Calculated properties

r2SCAN+rVV10 gives a Si-for-P substitution (SiP) in enargite-type Cu₃PSe₄ (site fraction 1/4) a substitution energy of -1.27 eV.

r2SCAN meta-GGA gives an In-for-Hg substitution (InHg) in MgHgZn₂S₄ (I-42m, no. 121) (site fraction 1/4) a substitution energy of 0.21 eV.

r2SCAN+D3(BJ) predicts that N substituting for S (site 6 of 6) in NbSnS3Se (P3m1) (1 in 18) (remark: doubtful) has a substitution energy of 1.08 eV.

r2SCAN meta-GGA gives an As-for-P substitution (AsP) (site 8 of 8) in MnP₄ (Cc, no. 9) (site fraction 1/32) a substitution energy of 0.72 eV.